Simulation summary

formula; space group; case; method; remark; result
cristobalite-like GeSe2; I-42d; Co on Ge's site; r2SCAN+rVV10; this charge state isn't settled; "nearest-neighbor Co-Se distance (charge state +1) 2.20 Å; distance of the Co atom from the lattice site, charge +1 0.02 Å; nearest-neighbor Co-Se distance (charge state 0) 2.26 Å; distance of the Co atom from the lattice site, charge 0 0.04 Å; nearest-neighbor Co-Se distance (charge state -1) 2.32 Å; distance of the Co atom from the lattice site, charge -1 0.01 Å"
Mo-site Co paired with a neighbouring Se vacancy in free-standing ML 2H-MoSe2; -; -; HSE06; such sites, shapes and spins missed their lab check; "Co–Se bond length to the nearest neighbor (q = +1) 2.34 Å; Co Bader charge, charge state +1 0.42 e; Co–Se bond length to the nearest neighbor (q = 0) 2.32 Å; Co Bader charge, charge state 0 0.53 e; Co–Se bond length to the nearest neighbor (q = -1) 2.34 Å; Co Bader charge, charge state -1 0.44 e"